Simulation summary

R-3m NaRhO2 (0001) on a P-4m2 AlInP2 (112) [zincblende (110)] substrate / r²SCAN+rVV10 / work of separation: 0.570 J/m2 / shortest distance across the interface: 2.77 Å / interface dipole potential step ΔV: -2.69 eV